| Crystal | Symmetry | Method | Remark | Elastic constant C44 [GPa] | Poisson's ratio (Hill) | vL (polycrystal) [km s⁻¹] | Transverse sound velocity vt of the polycrystalline aggregate [km s⁻¹] | Elastic Debye temperature θD [K] |
|---|---|---|---|---|---|---|---|---|
| CsGeSbCl6 | No. 149 | DFT (PBEsol) | doubtful: the cell is unstable against strain in DFT | 5.80 | 0.379 | 2.526 | 1.116 | 114.9 |